DFT results

When AuGeAs in R3m (on the lattice of AuSiAs) is calculated with HLE16 (remark: doubtful), the average high-frequency dielectric constant is 9.920 and the long-wavelength refractive index n$_{∞}$ averaged over polarisation directions is 3.150.

We ran AM05 on RbLiGeF$_{6}$ in P312 and found that its average high-frequency dielectric constant is 1.911, its long-wavelength refractive index n$_{∞}$ averaged over polarisation directions is 1.382 and its linear birefringence (e-ray index minus o-ray index) is -0.004.

We ran SOGGA11 on MgTe in F-43m and found that its average high-frequency dielectric constant is 4.725, its long-wavelength refractive index n$_{∞}$ averaged over polarisation directions is 2.174 and its linear birefringence (e-ray index minus o-ray index) is 0.000.

We ran r2SCAN meta-GGA on Bi$_{2}$TaNbO$_{8}$ in P2 and found that its average high-frequency dielectric constant is 6.013 and its long-wavelength refractive index n$_{∞}$ averaged over polarisation directions is 2.452.

We ran DFT (PBEsol) on SrLaPSe in R3m (remark: doubtful) and found that its average high-frequency dielectric constant is 9.022 and its long-wavelength refractive index n$_{∞}$ averaged over polarisation directions is 3.004.

When SrYAgSe3 in Cmcm is calculated with DFT (PBEsol), the average high-frequency dielectric constant is 7.824 and the long-wavelength refractive index n$_{∞}$ averaged over polarisation directions is 2.797.

When lithium niobite (LiNbO$_{2}$) in P6$_{3}$/mmc (-3% strain applied along the [11$\bar{2}$0] axis) is calculated with AM05, the average high-frequency dielectric constant is 8.442 and the long-wavelength refractive index n$_{∞}$ averaged over polarisation directions is 2.905.

When CaMg$_{2}$In$_{2}$N$_{4}$ in Cm is calculated with r²SCAN+D3(BJ) (remark: doubtful), the average high-frequency dielectric constant is 6.761 and the long-wavelength refractive index n$_{∞}$ averaged over polarisation directions is 2.600.

We ran DFT (PBEsol) on YAlIn2N4 in P-42m (remark: doubtful) and found that its average high-frequency dielectric constant is 7.031 and its long-wavelength refractive index n$_{∞}$ averaged over polarisation directions is 2.652.

When Na$_{2}$CdSnSe$_{4}$ in I$\bar{4}$ is calculated with r²SCAN+D3(BJ)-ATM, the average high-frequency dielectric constant is 4.807 and the long-wavelength refractive index n$_{∞}$ averaged over polarisation directions is 2.192.

When Cs$_{4}$KCuO$_{2}$Te in P4/mmm is calculated with DFT-LDA (remark: doubtful), the average high-frequency dielectric constant is 3.813 and the long-wavelength refractive index n$_{∞}$ averaged over polarisation directions is 1.953.

We ran DFT (PBEsol) on AgCuMgSiSe$_{4}$ in I$\bar{4}$ (remark: doubtful) and found that its average high-frequency dielectric constant is 8.348 and its long-wavelength refractive index n$_{∞}$ averaged over polarisation directions is 2.889.

When La$_{2}$Ga$_{2}$TeSe$_{3}$ in Pm is calculated with DFT (PBEsol) (remark: doubtful), the average high-frequency dielectric constant is 15.47 and the long-wavelength refractive index n$_{∞}$ averaged over polarisation directions is 3.934.

When RbAuS$_{2}$ in Pmmm is calculated with DFT (PBEsol) (remark: doubtful), the average high-frequency dielectric constant is 6.087, the direction-averaged lattice contribution to the thermal conductivity at 300 K is 2.305 W/(m K), the average lattice thermal conductivity of the isotopically pure crystal at 300 K is 2.335 W/(m K) and the long-wavelength refractive index n$_{∞}$ averaged over polarisation directions is 2.467.

We ran GAM on KYS$_{2}$ in R$\bar{3}$m (+2% biaxial strain in (11$\bar{2}$0), no Poisson relaxation) and found that its average high-frequency dielectric constant is 4.418 and its long-wavelength refractive index n$_{∞}$ averaged over polarisation directions is 2.102.

We ran DFT (PBEsol) on NaAuBaSe$_{2}$ in P2/c and found that its average high-frequency dielectric constant is 5.857 and its long-wavelength refractive index n$_{∞}$ averaged over polarisation directions is 2.420.